Calculated properties

r²SCAN+rVV10 run on ClF3 adsorbed on amorphous Al2O3 with 7.2 F per nm², non-dissociative adsorption, θ = 0.90 nm⁻² (remark: partly dissociated, with a bond stretched by over 18%; one small patch, and a learned potential made the glass; the surface is metastable, as it has a lower form; a bond of the surface opens) finished: deformation energy of the surface = 1.00 eV, deformation energy of the adsorbate = 0.79 eV, interaction energy of the deformed adsorbate and surface = -3.29 eV, nonlocal dispersion term of the adsorption energy = -0.20 eV, zero-point energy change on adsorption = 0.04 eV, highest harmonic wavenumber of the adsorbate = 738 cm-1